DFT results

The (11-20) surface of V2Re (P-3m1) was studied in r2SCAN, where its work function φ equals 4.82 eV.
Within r2SCAN, the (101) surface of Ta4FeSi (P4/mcc) is found to have a work function φ of 4.16 eV.
The (100) surface plane of YCoSi2 (Cmcm) (no spin) was studied in r2SCAN, where its work function φ equals 4.20 eV.
Within r2SCAN, the (110) surface plane of Mg2VB5 (Cmcm) is found to have a work function φ of 4.49 eV.